DFT results

compound & space group & case & theory & out-of-plane strain normal to (001) [%] \\
\hline
tetragonal Y$_3$Ge$_6$N$_{11}$ & P4bm, tetragonal & +1.5% (001) biaxial strain & DFT (PBEsol) & -0.260 \\
BaSrZr2O6 & Pmm2 & -1.5% biaxial strain in the (001) plane & DFT (r2SCAN) & 1.187 \\
tetragonal TiZrHf$_2$O$_8$ & I$\bar{4}$2m, tetragonal & +3% (001) biaxial strain & DFT (PBE) & -1.699 \\
tetragonal MgKSb & P4/nmm, tetragonal & -3% (001) biaxial strain & DFT-LDA & 2.333 \\